adsorbed SiH₂Cl on the silicon-terminated (110) surface of Mo₃Si already bearing 3.7 PF₃ per square nanometer, slab cell with a surface area of 1.35 nm² by rev-vdW-DF2 → nearest surface Mo distance from adsorbate Si 2.48 Å, nearest-neighbor distance from adsorbate Si to surface Si 2.58 Å, nearest surface Mo distance from adsorbate H 1.77 Å, max. Si-H bond length (adsorbate) 1.85 Å, Si–Cl bond length in the adsorbate 2.12 Å